Computed values

When YScF₆ (Fm3̄m) is calculated with PBE0, the volume is 18.4 Å³/atom.